HSE06 hybrid DFT gives amorphous InGaZnO4 (cooled at 3 K/ps) (remark: a learned potential made the glass) an In weight in the highest occupied state of 2 %, a Ga weight in the highest occupied state of 1 %, a Zn weight in the highest occupied state of 12 % and an O weight in the highest occupied state of 85 %.